Calculated properties

| Compound | Space group | Theory | Result |
|---|---|---|---|
| monoclinic Nb1 V5 | C2/m | HSE | N(E) within ~0.4 eV of EF 1.135 states/eV per atom |
| tetragonal Ag1 Au1 Na2 | I-4m2 | GGA-PBEsol | N(E) within ~0.4 eV of EF 0.279 states/eV per atom; frequency of the highest optical mode at Γ in the computed cell 213.8 cm-1 |